Simulation summary

Crystal  Symmetry  Functional  Remark  Result
L12 Pd3Pt  Pm-3m  GGA-PBEsol  doubtful  electronic DOS in a window of about ±0.4 eV centered on the Fermi energy 1.581 states/eV per atom
WMoN  P2/m  GGA-PBE  -  lattice parameter a 5.026 angstrom; b-axis length 2.893 angstrom; length of lattice vector c 5.291 angstrom; crystallographic density D_x 13.38 g cm⁻³; average nearest-neighbor distance ⟨d_NN⟩ 2.154 angstrom; conventional unit cell angle β 108.5 °
ordered Hf0.5Zr0.5Br3.5Cl0.5  P1  DFT-LDA  -  cell volume per atom 29.0 Å^3/atom
InAl4P5  R3m  GGA-PBEsol  -  lattice parameter a 3.924 angstrom; length of lattice vector c 48.11 angstrom; crystallographic density D_x 2.932 g cm⁻³; average nearest-neighbor distance ⟨d_NN⟩ 2.379 angstrom; minimum distance between any two atoms 2.351 angstrom